amorphous mixed oxide of indium, gallium and zinc in the atomic proportions 3:1:2, O atom (bonded to 1 In, 1 Ga and 2 Zn; 3.18 Å from the defect) at interstitial H (charge -1; as H on metal; nearest metals In at 1.8 Å, Ga at 2.2 Å, Zn at 2.3 Å, In at 3.1 Å and In at 3.3 Å); LAK on r²SCAN geometries (remark: such values missed their lab check; a learned potential made the glass; usually not the lowest form at this charge); C_Q(¹⁷O): 2.38 MHz
elementary step MoNF5* → MoNF4* + F* on β-Mo2N(001) (Mo/N termination); rev-vdW-DF2 (remark: this method missed its lab check); energy barrier for the surface reaction from the adsorbed initial state: 0.57 eV
monoclinic HfO2 in P21/c, Cr on Hf's site, net spin 2 μB at charge +2 and 1 μB at charge +1; r²SCAN (remark: the same atoms are lower as another defect; the spin is unsure; one charge would lose its carrier to a band; the host also self-traps holes; from an extrapolated curve; such barriers missed their lab check, and real ones can be far lower); classical thermal barrier for hole capture from the 1D configuration-coordinate model, starting charge state +1: 0.33 eV; hole capture barrier from Marcus theory (initial charge state +1): 0.34 eV
NaCl-type GaN with 25% Mg and 12.5% Nb substitution on the cation sublattice, cell and ions relaxed to zero stress, single Ga30Mg12Nb6N48 SQS cell; HSE06 on r²SCAN+rVV10 geometries (remark: not checked against measurements); valence-band maximum relative to that of the wurtzite phase, aligned at the anions: -0.29 eV; CBO with respect to the wurtzite phase (anion-aligned, positive if higher than in wurtzite): -0.11 eV
(-111)-oriented monoclinic ZrO2 after surface hydroxylation (4.5 × 10¹⁴ OH/cm² in bridging sites), Cl atom (in Cl2HSi; bonded to Si, and to Zr of the surface) of reacted SiHCl3 (split into Cl2HSi (on O and Zr) and Cl (on Zr)), surface concentration Γ = 0.75 nm⁻²; PBEsol ΔSCF on r²SCAN+rVV10 geometries (remark: its lab check passed, but had no case like this; other products may be lower); Cl 2p3/2 core-electron binding energy (CEBE) from the adsorbate-free substrate's vacuum level on a scale anchored to one measured line: 203.83 eV
α-cristobalite SiO2(101) surface with a single-silanol density of 4.9 nm⁻², reaction O-SiH(NMe2)2* + H2O2 → O-Si(NMe2)2(OH)* + H2O (oxidant's insertion; following O-H* + SiH(NMe2)3 → O-SiH(NMe2)2* + HNMe2; the grafted Si is bonded to one O of the surface), periodic surface cell, 1.63 nm²; transition-state theory on rev-vdW-DF2//r²SCAN+rVV10 (remark: not checked against measurements); log10 of the surface reaction rate constant in s⁻¹, starting from the adsorbed state, at 300 °C: 7.4; log10 of the surface reaction rate constant in s⁻¹, starting from the adsorbed state, at 400 °C: 8.3
loss of one O atom from adsorbed CCCC(C)O to the surface, forming CCCCC* and O*, on Al-terminated CuAl2(001) (θ phase); r²SCAN+rVV10//rev-vdW-DF2 (remark: the same calculation in rev-vdW-DF2 missed its lab check; the surface itself rearranges); energy barrier for the surface reaction from the adsorbed initial state: 0.76 eV
Ti3SiC2 in P63/mmc, No. 194, single-crystalline, (10-10) top surface, I ∥ [-12-10], specularity parameter p = 0 at all surfaces; r²SCAN + a Boltzmann size-effect model (remark: not checked against measurements; its bulk resistivity comes from a calculation that missed its lab check); thin-film resistivity at 295 K and 5 nm thickness: 33.4 μΩ-cm; thin-film resistivity at 295 K and 10 nm thickness: 25.8 μΩ-cm; thin-film resistivity at 295 K and 20 nm thickness: 21.4 μΩ-cm
amorphous-phase InGaZnO4, O atom (bonded to 2 Ga and 1 Zn; 3.71 Å from the defect) at an O vacancy (charge 0; the missing O was bonded to 2 Ga and 1 Zn; nearest metals Ga at 1.6 Å, Ga at 1.6 Å, Zn at 2.0 Å, Zn at 3.8 Å and In at 3.8 Å); r²SCAN (remark: not checked against measurements; a learned potential made the glass; with the core hole its sign may differ); initial-state chemical shift of the O 1s binding energy from its mean in the defect-free film: 0.31 eV; defect-induced initial-state shift in the O 1s binding energy of the same atom: 0.01 eV
Pt(111) (clean surface), ordered monolayer of the thiol C6H6S (R-SH → RS* + ½ H2, R = phenyl), coverage 4.28 molecules nm⁻², 2 per surface cell; optB88-vdW on rev-vdW-DF2 geometries (remark: not checked against measurements; noisy by about 0.05 eV); substrate workfunction (WF) before SAM deposition: 5.99 eV
*CH3C(C)C(CH3)CO + *O → *CH2C(C)C(CH3)CO + *OH on Ru(10-15); RPBE//rev-vdW-DF2 (remark: not checked against measurements); reaction energy for separately adsorbed reactants and products: -0.10 eV
first transition state in the aqueous cleavage of the Hf-O bond of Hf(OH)3-OY(OH)2(H2O) (a cluster model of doped or mixed HfO2) by F⁻, 3 further explicit waters, etchant at 1 mol/L, a path on which the metal first binds the new group; at this point: Hf-F forms; B3LYP-D4/C-PCM; Hf(central)–O(leaving) bond length: 2.140 Å; modulus of the imaginary frequency ωi: 80 cm⁻¹; bond-forming Hf–F distance: 3.156 Å; angle of the bond being formed to the leaving-group bond: 75 deg
amorphous mixed oxide of indium, gallium and zinc in the atomic proportions 1:3:6, O atom (bonded to 1 Ga and 3 Zn; 2.92 Å from the defect) at interstitial H (charge +1; as a hydroxyl; nearest metals Zn at 2.5 Å, Zn at 2.7 Å, In at 2.7 Å, Zn at 2.7 Å and Ga at 2.8 Å); LAK on r²SCAN geometries (remark: such values missed their lab check; a learned potential made the glass; includes a lasting rearrangement of the glass); C_Q(¹⁷O): -2.39 MHz
2H-MoTe2 (monolayer, free-standing), defect: NO_Te; rev-vdW-DF2 (remark: such values missed their lab check); (+1/0) thermodynamic transition level above the valence band edge: 0.12 eV; (+1/0) thermodynamic transition level below the conduction band edge: 0.98 eV; (+1/0) charge transition level relative to the vacuum level: -4.96 eV; (0/-1) thermodynamic transition level above the valence band edge: 0.71 eV; (0/-1) thermodynamic transition level below the conduction band edge: 0.40 eV; (0/-1) charge transition level relative to the vacuum level: -4.37 eV
OSiO* → SiO* + O* on the Si-terminated NiSi2(111) surface; rev-vdW-DF2 (remark: this method missed its lab check); energy barrier for the surface reaction from the adsorbed initial state: 1.89 eV
Si in Fd-3m, No. 227, interstitial Cu in the core of the full 60° dislocation, Burgers vector 1/2⟨110⟩, line along ⟨110⟩, glide plane (111), core structure: glide set, with a 5/7 ring and its core atoms paired along the line, one defect per 15.4 Å of line; HSE06 on r²SCAN geometries (remark: not checked against measurements); ground-state charge of the core-segregated defect with EF at the middle of the band gap: 1 e; most stable charge state in the bulk with the Fermi level at mid-gap: 1 e; (+1/0) transition level above the bulk valence band maximum for the defect in bulk material: 1.05 eV
Zr5AgPb3 in P63/mcm; r²SCAN; unit cell dimension a: 8.839 Å; unit-cell parameter c: 5.975 Å
AlN(10-10) surface with every top-layer Al capped by one NH2 and every top-layer N capped by one H, reaction N-AlCl2* + H → N-AlCl* + HCl (ligand's removal by a hydrogen atom; following N-H* + AlCl3 → N-AlCl2* + HCl; the grafted Al is bonded to one N and two NH2 of the surface), periodic surface cell, 0.93 nm²; rev-vdW-DF2//r²SCAN+rVV10 (remark: not checked against measurements); E_ads before reaction (negative = bound): -0.14 eV; energy of the separated products relative to the separated reactants: 0.59 eV; E(adsorbed products) − E(separated reactants), before desorption: 0.42 eV; desorption energy E_des (gaseous product): 0.18 eV
a-WO3 surface (4.1 OH nm⁻²) representing the native oxide of tungsten, reaction [C4H9S]* + MoCl5 → Cl* + [C4H9S]MoCl4 at a full inhibitor layer of butanethiol (bound by BuSH + OH* → C4H9S* + H2O; 4.1 per nm²), less one molecule per cell,, 1.46 nm² surface unit cell, gas-phase pressure of 10 Pa; transition-state theory on rev-vdW-DF2//r²SCAN+rVV10 (remark: not checked against measurements; from a constrained structure, not a true saddle; one patch of a glass that a learned potential made; with estimated vibrations); base-10 logarithm of the per-site net rate in s⁻¹ at 250 °C, assuming no competing reactions: -3.0; base-10 logarithm of the per-site net rate in s⁻¹ at 400 °C, assuming no competing reactions: -2.4; base-10 logarithm of the per-site net rate in s⁻¹ at 550 °C, assuming no competing reactions: -2.0
GaAs in F-43m, No. 216, bismuth on an arsenic site at an antiphase domain boundary lying on (110), after in-plane rigid-body translation from the ideal structure, charge state 0, relative to the same site in the bulk; r²SCAN (VASP) (remark: not checked against measurements; the reference site may not be converged); site energy ΔE with a coordination shell of 1 As and 3 Ga, 1.1 Å from the central plane of the planar defect: -0.289 eV; segregation energy at a site with 4 gallium neighbours, 3.0 Å from the fault centre: 0.049 eV; segregation energy at a site with 4 gallium neighbours, 5.0 Å from the fault centre: -0.017 eV; segregation energy at a site with 4 gallium neighbours, 7.0 Å from the fault centre: 0.050 eV
monolayer puckered SnS (free-standing) containing S_Sn; rev-vdW-DF2 (remark: the same atoms are lower as another defect; one charge is never the lowest in HSE06 (negative U); such values missed their lab check); (+1/0) thermodynamic transition level above the valence band edge: 0.10 eV; (+1/0) thermodynamic transition level below the conduction band edge: 1.40 eV; (+1/0) charge transition level relative to the vacuum level: -4.69 eV; (0/-1) thermodynamic transition level above the valence band edge: 0.56 eV; (0/-1) thermodynamic transition level below the conduction band edge: 0.95 eV; (0/-1) charge transition level relative to the vacuum level: -4.24 eV
gaseous PdOCl⁺, triplet, cation of: chlorooxopalladium; B2GP-PLYP-D3(BJ)//ωB97X-D3(BJ) (remark: the singlet is spin-contaminated, so the true gap may differ much); relative electronic energy of the singlet (triplet = 0): 0.28 eV
isolated neutral Sc–Sc atom pair, lowest state found, referenced to the free atoms; scalar-relativistic CCSD(T) (remark: not checked against measurements); interaction potential at an internuclear distance of 0.6 Å: 538.7 eV; interaction potential at an internuclear distance of 0.7 Å: 320.2 eV; interaction potential at an internuclear distance of 0.8 Å: 191.1 eV; interaction potential at an internuclear distance of 0.9 Å: 121.1 eV; interaction potential at an internuclear distance of 1 Å: 80.66 eV; interaction potential at an internuclear distance of 1.1 Å: 53.36 eV
the gas-phase reaction HfF(OMe)3 → Hf(OMe)3 + F; a collision-limit estimate on ωB97M-V//PBE0-D3(BJ) (remark: not checked against measurements); log10 of the upper limit to the high-pressure-limit rate constant (s⁻¹) at 200 °C: -54.3; log10 of the upper limit to the high-pressure-limit rate constant (s⁻¹) at 300 °C: -41.4; log10 of the upper limit to the high-pressure-limit rate constant (s⁻¹) at 400 °C: -32.4